At the r²SCAN level, substitutional Zr on the La site (ZrLa) in A-lanthanum oxide (charge -1) (remark: such values missed their lab check, which had only other elements) shows a La 3d BE shift vs. the defect-free crystal in the initial-state approximation (single atom 3.5 Å from the defect centre, 3rd highest in value of 3 environments at this distance) of -0.17 eV, an initial-state La 3d core-level binding energy shift relative to the pristine crystal for an atom 3.5 Å from the defect center (2nd highest value among 3 inequivalent site types at that distance) of -0.11 eV, a mean initial-state La 3d core-level shift (ΔBE) from the perfect lattice for 2 atoms in the shell 3.5 Å from the defect center, highest in value of the shell's 3 environments of -0.01 eV, a defect-induced change in the 3d binding energy of one lanthanum atom 3.8 Å from the center of the defect (initial-state model, relative to the perfect crystal) of -0.28 eV, a La 3d binding-energy shift from the defect-free crystal in the initial-state approximation (average of 2 atoms 3.9 Å from the defect center) of -0.08 eV and a La 3d binding-energy shift from the defect-free crystal in the initial-state approximation (average of 2 atoms 4.0 Å from the defect center) of -0.26 eV.